Calculated properties

Formula & Space group & Method & Calculated E$_{gap}$ [eV] \\
\hline
La$_{4}$SbTe$_{2}$S & P2/m & SOGGA & 0.00 \\